Task: estimate the HISS result for Y3NiCu2Al3 [P31m].
Answer: electronic density of states near the Fermi level (within about 0.4 eV) 0.536 states/eV per atom

Q: What does r2SCAN+D3(BJ) give for At₂Cd [R3̄m]?
A: The atomic volume is 39.0 Å3/atom.

Q: What does HSE06 give for a neutral Ga interstitial in GaAl6BN8 [F-43m] (32-atom cell, from the pure elements) (remark: doubtful: it includes the strain energy of another functional's geometry)?
A: The E_form is 5.39 eV.

Q: What does rev-vdW-DF2 give for the (112̄0) surface plane of AlLaSi₂ [P3̄m1] (8.3 Å thick)?
A: The work function φ is 3.63 eV.

Q: What does PBEsol give for AuNiPdZn [Pmmm]?
A: The compression modulus is 178 GPa.

Task: estimate the HSE06 result for the (010) surface of GaAl4PAs4 [Cm] (8.0 Å film).
Answer: E_vac − E_CBM 3.97 eV

Task: estimate the HSE06 result for the (010) surface plane of Bi₂FeO₆Sn [P2₁/c] (12.0 Å thick).
Answer: surface energy σ 0.63 J/m2

Task: estimate the r2SCAN result for the (100) surface plane of Ni₂Si₂Ti [P4/nmm] (5.4 Å thick).
Answer: mean nearest-neighbour (NN) spacing 2.296 Å, slab thickness between the outermost nuclei 4.256 Å and minimum interatomic distance 2.160 Å

Q: What does r2SCAN+SOC give for the (101̄0) surface plane of KNaRbSb [P3̄m1] (4.9 Å thick) (remark: doubtful: it includes the strain energy of another functional's geometry)?
A: The surface energy σ is 0.27 J/m2.

Q: What does r2SCAN give for a neutral B interstitial in Pt7Ni [Fm-3m] (32-atom cell) (remark: doubtful: the cells may be in different spin or electronic states, so their differences needn't come from the stated change)?
A: The electronic density of states near the Fermi level (within about 0.4 eV) is 1.126 states/eV per atom, the spin polarization P close to the Fermi level is -24.19 %, the total magnetic moment per cell is 8.383 μB and the maximum spin magnetic moment on a single atom is 1.145 μB.

Q: What does r2SCAN give for the (100) surface plane of GeNi₄Zn₃ [I4/mmm] (9.6 Å thick)?
A: The mean nearest-neighbour (NN) spacing is 2.424 Å, the slab thickness between the outermost nuclei is 8.207 Å and the minimum interatomic distance is 2.319 Å.

Task: estimate the r2SCAN-L result for a neutral Cᵢ center in Al₄PdY₅ [P4/mmm] (40-atom cell, chemical potentials of the pure elements) (remark: doubtful: it includes the strain energy of another functional's geometry).
Answer: E_form -0.63 eV